Formula & Space group & Case & Method & Remark & Result \\
\hline
Ba$_2$PtNiSb$_2$ (barium platinum nickel antimonide) & P-6m2 & - & r2SCAN meta-GGA & - & V/N 29.2 Å3/atom \\
Pb2SnI6 & R-3m & - & r2SCAN meta-GGA & - & CBM effective mass 0.39 m₀ \\
Pb3STe2 & Immm & -1.5% biaxial strain in the (010) plane & GLLB-SC & doubtful & hole eff. mass (directional harmonic avg.) 0.142 m₀ \\
C$_6$H$_4$FNO$_2$ & P1 & P = 2 GPa & HSE06+D3(BJ) & - & calculated direct band gap 4.058 eV \\